Compound; Symmetry; Case; Method; Remark; Calculated band gap [eV]
BaGa4O7; Pmn21; -1% biaxial strain in the (001) plane; HSE06; -; 4.66
ScNaS2; #166; +3% uniaxial strain parallel to [11-20]; DD-r²SCANH; -; 3.06
K4Na2PBi; #187; constrained to the K4Na2AsBi lattice; PBEsol; -; 0.00
Hg6S4SeTe; #156; -2% uniaxial strain parallel to [11-20]; PBE0; doubtful; 0.75
NiAs-type NbS; -; +1.5% uniaxial strain parallel to [1-100]; HSE12; -; 0.00
Co2Ta; #227; constrained to the PuCo2 lattice; PBEsol+DMFT; -; 0.00
GaIn4AsSb4; R3m; +1.5% uniaxial strain along [0001]; r2SCAN; -; 0.00
Ni2Pt2Co3Mn; #115; -; MS-B86bl; -; 0.00
Hf3ScC2Se2; #156; -; mBEEF; -; 0.00
delta-Ni2Al3; -; -; LDA (VWN); -; 0.00
Fe4As3PSe4; #2; P-1 site ordering, fraction of unlike pairs = 50%; HSE06; -; 1.22
VHfSb; #139; -; revTPSS; -; 0.00